Computed values

1. am-SiO2 with a surface OH concentration of 4.1 per nm², surface O atom (bonded to Si, and to Hf of the adsorbate; level with the adsorbate-free surface's top heavy atom) beside the adsorbed product of the step (O)2HfCl2* + H2O → (O)2HfCl(OH)* + HCl (earlier: HfCl4 binds at O-H and loses Cl as HCl, then the grafted group loses Cl as HCl to another O-H), adsorbed at an areal density of 0.69/nm²: PBEsol ΔSCF on r2SCAN+rVV10 geometries (remark: its lab check passed, but had no case like this; one small patch, and a learned potential made the glass; the surface is metastable, as it has a lower form; the product may have lower forms) core-level O 1s binding energy (from the vacuum level of the adsorbate-free surface, calibrated to one measured line) 537.40 eV, core-level O 1s binding-energy shift (relative to the substrate's own line) -0.76 eV
2. fluorinated anatase TiO2(101) with an F coverage of 10.3 nm⁻², reaction Ti* + 4 F* + Hhfac(g) → Ti vacancy + TiF3(hfac)(g) + HF(g) at a top Ti atom (originally bonded to 4 O and 2 F), simulation cell with a 1.16 nm² cross-section parallel to the surface: rev-vdW-DF2//r2SCAN+rVV10 (remark: r2SCAN+rVV10 missed its lab check on which materials etch) overall reaction energy per atom removed 3.12 eV
3. OH⁻-induced rupture of the Si–H bond of Si(OH)3-H in aqueous media, microsolvated by 3 extra waters, 1 mol/L etchant, associative route: LC-ωPBE-D3(BJ)/SMD//B3LYP-D4 (remark: this method missed its lab check) Gibbs energy of the reactant complex relative to the separated reactants (25 °C) -1.1 kJ/mol, Gibbs energy of the first transition state relative to the separated reactants (Si-O forms, 25 °C) 45.7 kJ/mol, Gibbs energy of the first intermediate relative to the separated reactants (adduct, 25 °C) 18.2 kJ/mol, Gibbs energy of the second transition state relative to the separated reactants (Si-H breaks, 25 °C) 50.9 kJ/mol, Gibbs energy of the second intermediate relative to the separated reactants (with the bond broken and a new group on the center, 25 °C) 11.4 kJ/mol, Gibbs energy of the third transition state relative to the separated reactants (H transfer, 25 °C) 14.3 kJ/mol
4. non-crystalline Ga2O3, O atom (bonded to 3 Ga; 3.04 Å from the defect) at interstitial H (charge -1; as a hydroxyl; nearest metals Ga at 2.6 Å, Ga at 2.6 Å, Ga at 2.8 Å, Ga at 2.9 Å and Ga at 3.1 Å): r2SCAN (remark: such values missed their lab check; a learned potential made the glass; metals trap two of the electrons, and in HSE06 such forms are almost never as stable as charge +1; includes a lasting rearrangement of the glass; the sign means little, as η is near 1) quadrupole coupling C_Q of ¹⁷O 5.37 MHz, field-gradient asymmetry η 0.91